* K2TiI2Br4 in C2/m: r²SCAN+rVV10 field gradient Vzz (Br) 16.9 ×10²¹ V/m², field gradient's asymmetry (Br) 0.17, quadrupole coupling size (Br) 126 MHz, highest NQR line (Br) 63.5 MHz
* Sr5AgGa2 in I4/mcm: DFT (r2SCAN) electrons outside the atoms per formula unit 0.13
* Ca3PdPt2 in Cmmm: DFT (r2SCAN) shear modulus 25.3 GPa, Young's modulus 68.0 GPa, Poisson ratio 0.34, density 8.12 g/cm³, hydrostatic bulk modulus 72.8 GPa, universal anisotropy index 0.78
* Pd8TeSe2 in C2/m: hybrid DFT (HSE06) calculated band gap with spin-orbit coupling 0.00 eV
* YFe3Co2 in P6/mmm: DFT (r2SCAN) field gradient Vzz (Y) 7.01 ×10²¹ V/m², field gradient's asymmetry (Y) 0.00, field gradient Vzz (Fe) 6.09 ×10²¹ V/m², field gradient's asymmetry (Fe) 0.90, field gradient Vzz (Co) -9.26 ×10²¹ V/m², field gradient's asymmetry (Co) 0.00
* Nb2Ru3Zn in Cmmm: DFT (r2SCAN) energy of formation -0.3 eV/atom
* MnFeSe2 in P-4m2: r²SCAN+rVV10 mean Bader basin volume (Mn) 13.0 Å³, mean Bader basin volume (Fe) 13.5 Å³, mean Bader basin volume (Se) 30.8 Å³
* ReP2H8Br6 in Fm-3m: r²SCAN+rVV10 electrons per atom (filled shells, Br 4p) 5.4, band centre from the valence band top (filled shells, Br 4p) -2.02 eV